Simulation summary

RPBE + transition-state theory with a kT/h prefactor predicts that a near-interface Si dangling bond with three O neighbours in SiO2/Si(001) (model 3) (3.6 Å into the amorphous SiO2 from interface 2, total charge 0, reaction: Si• + NH3 → Si-NH2 + H) (remark: one path at one site in one model; the bonds that change differ from those named; the products have a lower arrangement; not checked against measurements) has a zero-point-corrected log10 of the reverse reaction rate in s⁻¹ at 125 °C of 10.6 and a zero-point-corrected log10 of the reverse reaction rate in s⁻¹ at 400 °C of 11.8.

r2SCAN+rVV10 + transition-state theory with a kT/h prefactor predicts that a Si dangling bond (backed by two N and one O) near the interface of Si2N2O on Si(001) (3.5 Å into the amorphous Si2N2O from interface 1, total charge 0, reaction: Si• + HCl → Si-Cl + H) (remark: one path at one site in one model; an end point may not be fully relaxed; more than one step, with one saddle converged; the products have a lower arrangement; not checked against measurements) has a zero-point-corrected log10 of the reverse reaction rate in s⁻¹ at 125 °C of 10.7 and a zero-point-corrected log10 of the reverse reaction rate in s⁻¹ at 400 °C of 11.8.

HSE06 + transition-state theory with a kT/h prefactor gives an O vacancy near the interface of SiO2 on relaxed Si0.25Ge0.75(001) (0.1 Å into the Si0.25Ge0.75 from interface 1, total charge 0, reaction: Si-Si + H2 → Si-H + H-Si) (remark: one path at one site in one model; not checked against measurements) a zero-point-corrected log10 of the reverse reaction rate in s⁻¹ at 125 °C of -7.7 and a zero-point-corrected log10 of the reverse reaction rate in s⁻¹ at 400 °C of 1.0.

HISS + transition-state theory with a kT/h prefactor predicts that a near-interface Si dangling bond backed by three Si, HfO2 on Si(001) (0.7 Å into the Si from interface 2, the lower (001) face of Si against HfO2, total charge 0, reaction: Si-H → bare Si + H in a nearby bond) (remark: one path at one site in one model; the atom ends bonded to another, not bare; the products have a lower arrangement; the same calculation in HSE06 missed its lab check) has a zero-point-corrected log10 of the reverse reaction rate in s⁻¹ at 125 °C of 5.5 and a zero-point-corrected log10 of the reverse reaction rate in s⁻¹ at 400 °C of 8.8.

r2SCAN + transition-state theory with a kT/h prefactor gives a near-interface Si dangling bond with three N back-bonds at Si3N4 on both polar faces of Al0.25Ga0.75N (5.1 Å into the amorphous Si3N4 from interface 2, the N face, (000-1), of Al0.25Ga0.75N against Si3N4, total charge 0, reaction: Si-H + H′2 → Si-H′ + HH′) (remark: one path at one site in one model; the products have a lower arrangement; not checked against measurements) a zero-point-corrected log10 of the reverse reaction rate in s⁻¹ at 125 °C of 6.9 and a zero-point-corrected log10 of the reverse reaction rate in s⁻¹ at 400 °C of 9.6.

HSE06 + transition-state theory with a kT/h prefactor gives near-interface regular oxygen atom, a-SiO2 on a-InGaZnO4, model no. 2 (1.7 Å into the amorphous SiO2 from interface 1, total charge +1, reaction: O-H → H on another O, sought towards the channel's middle) (remark: one path at one site in one model; not checked against measurements) a zero-point-corrected log10 of the reverse reaction rate in s⁻¹ at 125 °C of -1.2 and a zero-point-corrected log10 of the reverse reaction rate in s⁻¹ at 400 °C of 4.8.

r2SCAN + transition-state theory with a kT/h prefactor predicts that a C dangling bond on a top-layer C_Si antisite back-bonded to three C atoms near the polar-face SiO2/4H-SiC interface (model 4) (0.9 Å into the 4H-SiC from interface 1, the Si face, (0001), of 4H-SiC against SiO2, total charge 0, reaction: C-H + H2O → C-OH + H2) (remark: one path at one site in one model; the products have a lower arrangement; not checked against measurements) has a zero-point-corrected log10 of the reverse reaction rate in s⁻¹ at 125 °C of -8.6 and a zero-point-corrected log10 of the reverse reaction rate in s⁻¹ at 400 °C of 0.4.

HSE06 + transition-state theory with a kT/h prefactor gives a near-interface Ge dangling bond backed by three Ge, HfO2 on Ge(001) (0.7 Å into the Ge from interface 2, the lower (001) face of Ge against HfO2, total charge 0, reaction: Ge• + H2 → Ge-H + H) (remark: one path at one site in one model; the released atom ends up bonded, not free; an end point may not be fully relaxed; may include a change elsewhere in the stack; more than one step, with one saddle converged; not checked against measurements) a zero-point-corrected log10 of the reverse reaction rate in s⁻¹ at 125 °C of 6.8 and a zero-point-corrected log10 of the reverse reaction rate in s⁻¹ at 400 °C of 9.5.

HISS + transition-state theory with a kT/h prefactor gives an N-Si2 dangling bond near the polar GaN/Si3N4 interfaces (3.3 Å into the amorphous Si3N4 from interface 2, the N face, (000-1), of GaN against Si3N4, total charge 0, reaction: N-H → bare N + H on a nearby anion) (remark: one path at one site in one model; not checked against measurements) a zero-point-corrected log10 of the reverse reaction rate in s⁻¹ at 125 °C of 7.9 and a zero-point-corrected log10 of the reverse reaction rate in s⁻¹ at 400 °C of 10.2.

HISS + transition-state theory with a kT/h prefactor predicts that silicon dangling bond with two Si neighbors and one O neighbor, near the interface of a HfO2/SiO2 bilayer on Si(001) (0.6 Å into the Si from interface 1, the upper (001) face of Si against SiO2, total charge 0, reaction: Si• + HF → Si-F + H) (remark: one path at one site in one model; the released atom ends up bonded, not free; not checked against measurements) has a zero-point-corrected log10 of the reverse reaction rate in s⁻¹ at 125 °C of -9.6 and a zero-point-corrected log10 of the reverse reaction rate in s⁻¹ at 400 °C of -0.2.

HSE06 + transition-state theory with a kT/h prefactor predicts that a vacant O site near the interface of the Hf0.5Zr0.5O2/SiO2 stack on the (001) face of Si (0.1 Å into the amorphous Hf0.5Zr0.5O2 from interface 2, the first interface of SiO2 with Hf0.5Zr0.5O2, total charge 0, reaction: the O vacancy + H2 → 2 H on its cations) (remark: one path at one site in one model; an end point may not be fully relaxed; not checked against measurements) has a zero-point-corrected log10 of the reverse reaction rate in s⁻¹ at 125 °C of -11.4 and a zero-point-corrected log10 of the reverse reaction rate in s⁻¹ at 400 °C of -1.3.

HISS + transition-state theory with a kT/h prefactor gives near-interface oxygen vacancy in a-HfO2/a-In3GaZn2O8 (2.0 Å into the amorphous HfO2 from interface 1, total charge +1, reaction: H in the O vacancy → the vacancy + H on a nearby anion) (remark: one path at one site in one model; the products have a lower arrangement; not checked against measurements) a zero-point-corrected log10 of the reverse reaction rate in s⁻¹ at 125 °C of 8.6 and a zero-point-corrected log10 of the reverse reaction rate in s⁻¹ at 400 °C of 10.6.

HISS + transition-state theory with a kT/h prefactor gives near-interface oxygen vacancy in a-La2O3/a-SiO2 (1.8 Å into the amorphous La2O3 from interface 1, total charge 0, reaction: the O vacancy + H2 → 2 H on its cations) (remark: one path at one site in one model; the products have a lower arrangement; a lower spin state wasn't relaxed; not checked against measurements) a zero-point-corrected log10 of the reverse reaction rate in s⁻¹ at 125 °C of -23.8 and a zero-point-corrected log10 of the reverse reaction rate in s⁻¹ at 400 °C of -8.5.

r2SCAN + transition-state theory with a kT/h prefactor predicts that near-interface oxygen vacancy in a-Al2O3/a-InGaZnO4 (0.6 Å into the amorphous Al2O3 from interface 1, total charge 0, reaction: the O vacancy + H2 → 2 H on its cations) (remark: one path at one site in one model; may include a change elsewhere in the stack; its electrons have left the vacancy; not checked against measurements) has a zero-point-corrected log10 of the reverse reaction rate in s⁻¹ at 125 °C of 2.2 and a zero-point-corrected log10 of the reverse reaction rate in s⁻¹ at 400 °C of 6.8.

HSE06 + transition-state theory with a kT/h prefactor gives near-interface oxygen vacancy in a-ZrO2/a-SiO2 (0.3 Å into the amorphous ZrO2 from interface 1, total charge +2, reaction: H in the O vacancy + H on a nearby anion → the vacancy + H2) (remark: one path at one site in one model; not checked against measurements) a zero-point-corrected log10 of the reverse reaction rate in s⁻¹ at 125 °C of -7.2 and a zero-point-corrected log10 of the reverse reaction rate in s⁻¹ at 400 °C of 1.3.

HSE06 + transition-state theory with a kT/h prefactor gives a Si dangling bond (backed by three O) near the interface of SiO2 on Si0.75Ge0.25(001) strained to Si (3.6 Å into the amorphous SiO2 from interface 2, total charge 0, reaction: Si-H + HF → Si-F + H2) (remark: one path at one site in one model; the products have a lower arrangement; not checked against measurements) a zero-point-corrected log10 of the reverse reaction rate in s⁻¹ at 125 °C of -20.3 and a zero-point-corrected log10 of the reverse reaction rate in s⁻¹ at 400 °C of -6.5.

HSE06 + transition-state theory with a kT/h prefactor predicts that a near-interface Ge dangling bond backed by three Ge, GeO2 on Ge(001) (1.5 Å into the Ge from interface 2, total charge +1, reaction: Ge-H + H in a bond of the channel → bare Ge + H2) (remark: one path at one site in one model; not checked against measurements) has a zero-point-corrected log10 of the reverse reaction rate in s⁻¹ at 125 °C of 4.8 and a zero-point-corrected log10 of the reverse reaction rate in s⁻¹ at 400 °C of 8.3.

r2SCAN + transition-state theory with a kT/h prefactor predicts that an As dangling bond (back-bonds to one As, one Ga and one In) near Al2O3 on In0.5Ga0.5As(001) with an As-terminated surface (1.4 Å into the In0.5Ga0.5As from interface 2, the lower As-terminated (001) face of In0.5Ga0.5As against Al2O3, total charge +1, reaction: As-H + H in a bond of the channel → bare As + H2) (remark: one path at one site in one model; the bonds that change differ from those named; more than one step, with one saddle converged; the products have a lower arrangement; not checked against measurements) has a zero-point-corrected log10 of the reverse reaction rate in s⁻¹ at 125 °C of 2.2 and a zero-point-corrected log10 of the reverse reaction rate in s⁻¹ at 400 °C of 6.8.

RPBE + transition-state theory with a kT/h prefactor gives near-interface oxygen vacancy in a-HfO2/a-In2O3 (0.3 Å into the amorphous In2O3 from interface 2, total charge 0, reaction: the O vacancy + H2 → 2 H on its cations) (remark: one path at one site in one model; an end point may not be fully relaxed; not checked against measurements) a zero-point-corrected log10 of the reverse reaction rate in s⁻¹ at 125 °C of 7.7 and a zero-point-corrected log10 of the reverse reaction rate in s⁻¹ at 400 °C of 10.1.

r2SCAN + transition-state theory with a kT/h prefactor predicts that a regular O atom near the interface of amorphous Al2O3 on ZnO(11-20) (0.8 Å into the amorphous Al2O3 from interface 2, total charge +1, reaction: O-H → H on another O, sought towards the channel's middle) (remark: one path at one site in one model; the products have a lower arrangement; not checked against measurements) has a zero-point-corrected log10 of the reverse reaction rate in s⁻¹ at 125 °C of 2.1 and a zero-point-corrected log10 of the reverse reaction rate in s⁻¹ at 400 °C of 6.7.

r2SCAN + transition-state theory with a kT/h prefactor gives an N dangling bond (backed by three Ga) near the interface of SiO2 on the polar faces of GaN (0.8 Å into the GaN from interface 2, the N face, (000-1), of GaN against SiO2, total charge 0, reaction: N• + H2 → N-H + H) (remark: one path at one site in one model; not checked against measurements) a zero-point-corrected log10 of the reverse reaction rate in s⁻¹ at 125 °C of 5.3 and a zero-point-corrected log10 of the reverse reaction rate in s⁻¹ at 400 °C of 8.6.

HSE06 + transition-state theory with a kT/h prefactor predicts that ordinary oxygen site in the vicinity of the interface of amorphous Al2O3 on amorphous InGa3Zn2O8 (1.2 Å into the amorphous Al2O3 from interface 1, total charge +1, reaction: O-H → H on another O, sought towards the channel's middle) (remark: one path at one site in one model; the products have a lower arrangement; not checked against measurements) has a zero-point-corrected log10 of the reverse reaction rate in s⁻¹ at 125 °C of 1.4 and a zero-point-corrected log10 of the reverse reaction rate in s⁻¹ at 400 °C of 6.3.

HSE06 + transition-state theory with a kT/h prefactor gives ordinary oxygen site in the vicinity of the interface of amorphous Al2O3 on amorphous In3GaZn2O8 (4.2 Å into the amorphous In3GaZn2O8 from interface 2, total charge +1, reaction: O-H → H on another O, sought towards the channel's middle) (remark: one path at one site in one model; the products have a lower arrangement; not checked against measurements) a zero-point-corrected log10 of the reverse reaction rate in s⁻¹ at 125 °C of 8.6 and a zero-point-corrected log10 of the reverse reaction rate in s⁻¹ at 400 °C of 10.6.

HSE06 + transition-state theory with a kT/h prefactor gives regular homopolar Si-Si bond near the Si4O5N2/Si(001) interface (0.1 Å into the amorphous Si4O5N2 from interface 2, total charge 0, reaction: Si-Si + HF → Si-F + H-Si) (remark: one path at one site in one model; not checked against measurements) a zero-point-corrected log10 of the reverse reaction rate in s⁻¹ at 125 °C of -0.1 and a zero-point-corrected log10 of the reverse reaction rate in s⁻¹ at 400 °C of 5.5.

HISS + transition-state theory with a kT/h prefactor gives a near-interface Ge dangling bond backed by three Ge, Al2O3 on Ge(001) (0.7 Å into the Ge from interface 1, the upper (001) face of Ge against Al2O3, total charge 0, reaction: Ge• + H2O → Ge-OH + H) (remark: one path at one site in one model; the released atom ends up bonded, not free; not checked against measurements) a zero-point-corrected log10 of the reverse reaction rate in s⁻¹ at 125 °C of 4.3 and a zero-point-corrected log10 of the reverse reaction rate in s⁻¹ at 400 °C of 8.0.

HSE06 + transition-state theory with a kT/h prefactor gives ordinary oxygen site in the vicinity of the interface of amorphous HfO2 on amorphous InGa3Zn2O8 (6.3 Å into the amorphous InGa3Zn2O8 from interface 2, total charge +1, reaction: O-H → H on another O, sought towards the channel's middle) (remark: one path at one site in one model; the products have a lower arrangement; not checked against measurements) a zero-point-corrected log10 of the reverse reaction rate in s⁻¹ at 125 °C of 3.1 and a zero-point-corrected log10 of the reverse reaction rate in s⁻¹ at 400 °C of 7.4.

HISS + transition-state theory with a kT/h prefactor gives near-interfacial nitrogen vacancy in the Al2O3/Al0.25Ga0.75N(0001) system (1.5 Å into the Al0.25Ga0.75N from interface 1, the Ga face, (0001), of Al0.25Ga0.75N against Al2O3, total charge +2, reaction: H in the N vacancy → the vacancy + H on a nearby anion) (remark: one path at one site in one model; the products have a lower arrangement; not checked against measurements) a zero-point-corrected log10 of the reverse reaction rate in s⁻¹ at 125 °C of 1.5 and a zero-point-corrected log10 of the reverse reaction rate in s⁻¹ at 400 °C of 6.4.

r2SCAN + transition-state theory with a kT/h prefactor gives near-interface oxygen vacancy in a-ZrO2/a-Al2O3 (0.1 Å into the amorphous Al2O3 from interface 1, total charge +1, reaction: H in the O vacancy → the vacancy + H on a nearby anion) (remark: one path at one site in one model; an end point may not be fully relaxed; not checked against measurements) a zero-point-corrected log10 of the reverse reaction rate in s⁻¹ at 125 °C of 7.4 and a zero-point-corrected log10 of the reverse reaction rate in s⁻¹ at 400 °C of 9.9.

r2SCAN+rVV10 + transition-state theory with a kT/h prefactor predicts that a Si dangling bond (backed by one Ge, one O and one Si) near the interface of HfO2/SiO2 on Si0.75Ge0.25(001) strained to Si (0.6 Å into the Si0.75Ge0.25 from interface 1, the upper (001) face of Si0.75Ge0.25 against SiO2, total charge 0, reaction: Si• + HF → Si-F + H) (remark: one path at one site in one model; the released atom ends up bonded, not free; not checked against measurements) has a zero-point-corrected log10 of the reverse reaction rate in s⁻¹ at 125 °C of -10.1 and a zero-point-corrected log10 of the reverse reaction rate in s⁻¹ at 400 °C of -0.5.

RPBE + transition-state theory with a kT/h prefactor gives intact Zn–O bond near the amorphous HfO2/amorphous InGaZnO4 interface (0.4 Å into the amorphous HfO2 from interface 1, total charge 0, reaction: Zn-O + H2 → Zn-H + H-O) (remark: one path at one site in one model; the products have a lower arrangement; not checked against measurements) a zero-point-corrected log10 of the reverse reaction rate in s⁻¹ at 125 °C of 10.5 and a zero-point-corrected log10 of the reverse reaction rate in s⁻¹ at 400 °C of 11.7.

HSE06 + transition-state theory with a kT/h prefactor gives an N dangling bond (backed by three Ga) near the interface of Al2O3 on GaN(0001) (1.0 Å into the GaN from interface 2, the N face, (000-1), of GaN against Al2O3, total charge 0, reaction: N• + H2 → N-H + H) (remark: one path at one site in one model; not checked against measurements) a zero-point-corrected log10 of the reverse reaction rate in s⁻¹ at 125 °C of 6.1 and a zero-point-corrected log10 of the reverse reaction rate in s⁻¹ at 400 °C of 9.1.

r2SCAN + transition-state theory with a kT/h prefactor predicts that V_N near the Al0.25Ga0.75N/GaN(0001) interface, with the Al0.25Ga0.75N pseudomorphic (1.0 Å into the Al0.25Ga0.75N from interface 1, the Ga face, (0001), of GaN against Al0.25Ga0.75N, total charge +2, reaction: H in the N vacancy → the vacancy + H on a nearby anion) (remark: one path at one site in one model; the products have a lower arrangement; not checked against measurements) has a zero-point-corrected log10 of the reverse reaction rate in s⁻¹ at 125 °C of 5.4 and a zero-point-corrected log10 of the reverse reaction rate in s⁻¹ at 400 °C of 8.7.